Simulation summary

BaPd<sub>2</sub>Sb in Pmmn, orthorhombic by r2SCAN+rVV10 -> C<sub>44</sub> 9.5 GPa, C<sub>55</sub> 16.8 GPa, C<sub>66</sub> 22.2 GPa
ZrTi4Rh in C2/m by r2SCAN -> C<sub>44</sub> 56.6 GPa, C<sub>55</sub> 58.8 GPa, C<sub>66</sub> 66.4 GPa, C<sub>15</sub> 7.3 GPa, C<sub>25</sub> -8.6 GPa, C<sub>35</sub> -10.7 GPa
Ta2Pt3Zn in P4/mmm by r2SCAN -> C<sub>11</sub> 424 GPa, C<sub>12</sub> 117 GPa, C<sub>13</sub> 175 GPa, C<sub>33</sub> 340 GPa, C<sub>44</sub> 131 GPa, C<sub>66</sub> 62.8 GPa
Bi<sub>2</sub>CuO<sub>6</sub>Pt in P2<sub>1</sub>/c, monoclinic by r2SCAN -> C<sub>46</sub> 1.6 GPa
PrRuSi2 in P21/m by r2SCAN -> C<sub>11</sub> 244 GPa, C<sub>12</sub> 106 GPa, C<sub>13</sub> 71.5 GPa, C<sub>22</sub> 177 GPa, C<sub>23</sub> 84.1 GPa, C<sub>33</sub> 243 GPa
Ti2V4Al3 in C2/m by r2SCAN -> C<sub>11</sub> 240 GPa, C<sub>12</sub> 41.6 GPa, C<sub>13</sub> 70.1 GPa, C<sub>22</sub> 227 GPa, C<sub>23</sub> 99.8 GPa, C<sub>33</sub> 189 GPa
HfNiS<sub>3</sub>Sr in P2<sub>1</sub>/m, monoclinic by r2SCAN -> C<sub>11</sub> 97.7 GPa, C<sub>12</sub> 50.3 GPa, C<sub>13</sub> 59.5 GPa, C<sub>22</sub> 171 GPa, C<sub>23</sub> 45.9 GPa, C<sub>33</sub> 124 GPa
AlGaMnSe<sub>4</sub> in I-4, tetragonal by r2SCAN+rVV10 -> C<sub>16</sub> 1.5 GPa
ordered TiSe<sub>0.5</sub>S<sub>1.5</sub> in R-3m, rhombohedral by r2SCAN+rVV10 -> C<sub>11</sub> 136 GPa, C<sub>12</sub> 29.2 GPa, C<sub>13</sub> 9.9 GPa, C<sub>33</sub> 39.1 GPa, C<sub>44</sub> 4.4 GPa, C<sub>14</sub> 0.9 GPa
Au<sub>3</sub>Ca<sub>2</sub>In<sub>4</sub> in Pnma, orthorhombic by r2SCAN -> C<sub>11</sub> 94.3 GPa, C<sub>12</sub> 55.5 GPa, C<sub>13</sub> 55.3 GPa, C<sub>22</sub> 88.9 GPa, C<sub>23</sub> 57.2 GPa, C<sub>33</sub> 88.6 GPa
BaCoF5 in C2/m by r2SCAN+U -> C<sub>46</sub> -9.1 GPa
TbPdGa in Pnma by r2SCAN -> C<sub>11</sub> 130 GPa, C<sub>12</sub> 66.3 GPa, C<sub>13</sub> 81.4 GPa, C<sub>22</sub> 172 GPa, C<sub>23</sub> 96.9 GPa, C<sub>33</sub> 153 GPa
Au2P2Se6 in C2/m by r2SCAN+rVV10 -> C<sub>44</sub> 11.4 GPa, C<sub>55</sub> 3.1 GPa, C<sub>66</sub> 10.8 GPa, C<sub>15</sub> 1.1 GPa, C<sub>25</sub> -2.8 GPa, C<sub>35</sub> -0.5 GPa
O<sub>33</sub>Ta<sub>12</sub>W in C2, monoclinic by r2SCAN -> C<sub>44</sub> 55.6 GPa, C<sub>55</sub> 99.2 GPa, C<sub>66</sub> 52.4 GPa, C<sub>15</sub> -54.6 GPa, C<sub>25</sub> -3.6 GPa, C<sub>35</sub> 60.5 GPa
La<sub>2</sub>O<sub>9</sub>Si<sub>3</sub> in C2/m, monoclinic by r2SCAN -> C<sub>44</sub> 74.3 GPa, C<sub>55</sub> 91.4 GPa, C<sub>66</sub> 94.4 GPa, C<sub>15</sub> -34.4 GPa, C<sub>25</sub> -1.0 GPa, C<sub>35</sub> -19.4 GPa
BiCa<sub>2</sub>Na<sub>3</sub>O<sub>6</sub> in Fddd, orthorhombic by r2SCAN -> C<sub>11</sub> 145 GPa, C<sub>12</sub> 54.0 GPa, C<sub>13</sub> 43.9 GPa, C<sub>22</sub> 131 GPa, C<sub>23</sub> 47.5 GPa, C<sub>33</sub> 179 GPa
Al<sub>3</sub>Ca<sub>4</sub>Pd<sub>2</sub> in C2/m, monoclinic by r2SCAN -> C<sub>46</sub> -12.6 GPa
AuCuS<sub>3</sub>Se in P2<sub>1</sub>/m, monoclinic by r2SCAN -> C<sub>46</sub> 8.1 GPa
Cu<sub>2</sub>MnSe<sub>4</sub>Si in I-42m, tetragonal by r2SCAN -> C<sub>11</sub> 91.0 GPa, C<sub>12</sub> 61.3 GPa, C<sub>13</sub> 55.8 GPa, C<sub>33</sub> 86.4 GPa, C<sub>44</sub> 34.3 GPa, C<sub>66</sub> 36.2 GPa
Ge<sub>3</sub>Ni<sub>5</sub>Y in Pnma, orthorhombic by r2SCAN -> C<sub>11</sub> 261 GPa, C<sub>12</sub> 101 GPa, C<sub>13</sub> 130 GPa, C<sub>22</sub> 241 GPa, C<sub>23</sub> 138 GPa, C<sub>33</sub> 198 GPa
Nb<sub>2</sub>RhTi<sub>3</sub> in Cmmm, orthorhombic by r2SCAN -> C<sub>11</sub> 214 GPa, C<sub>12</sub> 155 GPa, C<sub>13</sub> 122 GPa, C<sub>22</sub> 217 GPa, C<sub>23</sub> 125 GPa, C<sub>33</sub> 196 GPa
Mn<sub>3</sub>O<sub>12</sub>Si<sub>3</sub>V<sub>2</sub> in P-1, triclinic by r2SCAN+U -> C<sub>11</sub> 242 GPa, C<sub>12</sub> 120 GPa, C<sub>13</sub> 124 GPa, C<sub>22</sub> 243 GPa, C<sub>23</sub> 120 GPa, C<sub>33</sub> 243 GPa
Na4ZnU3N8 in R-3m by r2SCAN -> C<sub>11</sub> 217 GPa, C<sub>12</sub> 175 GPa, C<sub>13</sub> 29.3 GPa, C<sub>33</sub> 121 GPa, C<sub>44</sub> 29.3 GPa, C<sub>14</sub> 23.0 GPa
C<sub>6</sub>H<sub>5</sub>BrN<sub>2</sub>O in P2<sub>1</sub>/c, monoclinic by r2SCAN+rVV10 -> C<sub>46</sub> -0.6 GPa
O<sub>2</sub>S<sub>22</sub>Sr<sub>6</sub>V<sub>9</sub> in P-1, triclinic by r2SCAN -> C<sub>24</sub> -6.3 GPa, C<sub>25</sub> 0.5 GPa, C<sub>26</sub> -0.1 GPa, C<sub>34</sub> 13.3 GPa, C<sub>35</sub> 0.1 GPa, C<sub>36</sub> 1.5 GPa
Ru<sub>5</sub>Si<sub>4</sub>W in P4/mmm, tetragonal by r2SCAN -> C<sub>11</sub> 559 GPa, C<sub>12</sub> 144 GPa, C<sub>13</sub> 181 GPa, C<sub>33</sub> 511 GPa, C<sub>44</sub> 92.6 GPa, C<sub>66</sub> 105 GPa
caesium arsenate in Pnma, orthorhombic by r2SCAN -> C<sub>44</sub> 14.6 GPa, C<sub>55</sub> 13.0 GPa, C<sub>66</sub> 16.0 GPa
O<sub>10</sub>ScU<sub>3</sub> in P-1, triclinic by r2SCAN+U -> C<sub>45</sub> 14.7 GPa, C<sub>46</sub> -34.3 GPa, C<sub>56</sub> -46.7 GPa
Pd2Au2Zn5 in P-1 by r2SCAN -> C<sub>24</sub> 21.3 GPa, C<sub>25</sub> 2.4 GPa, C<sub>26</sub> 1.0 GPa, C<sub>34</sub> -4.2 GPa, C<sub>35</sub> -16.2 GPa, C<sub>36</sub> -9.6 GPa
As<sub>2</sub>BaPd<sub>2</sub>Y in P-3m1, trigonal by r2SCAN -> C<sub>11</sub> 159 GPa, C<sub>12</sub> 90.6 GPa, C<sub>13</sub> 42.1 GPa, C<sub>33</sub> 115 GPa, C<sub>44</sub> 32.8 GPa, C<sub>14</sub> 6.5 GPa
C4H4O2 in P-1 by r2SCAN+rVV10 -> C<sub>44</sub> 3.8 GPa, C<sub>55</sub> 7.5 GPa, C<sub>66</sub> 14.5 GPa, C<sub>14</sub> 3.3 GPa, C<sub>15</sub> 7.6 GPa, C<sub>16</sub> 10.8 GPa
AsHf<sub>4</sub>Ni in I422, tetragonal by r2SCAN -> C<sub>11</sub> 197 GPa, C<sub>12</sub> 137 GPa, C<sub>13</sub> 108 GPa, C<sub>33</sub> 194 GPa, C<sub>44</sub> 68.5 GPa, C<sub>66</sub> 34.7 GPa